Task: estimate the rev-vdW-DF2 result for NaSn2As2 (space group R-3m) (+1.5% uniaxial strain along [1-100]).
Answer: mean density of states in a window of roughly ±0.2 eV centred on E_F 0.322 states/eV per atom